Simulation summary

| formula | space group | theory | states at the Fermi level [per eV per atom] |
|---|---|---|---|
| Co2MgSc6 | Immm | r2SCAN | 1.14 |
| K2TlSnBr6 | P21/c | r2SCAN+rVV10 | 0.17 |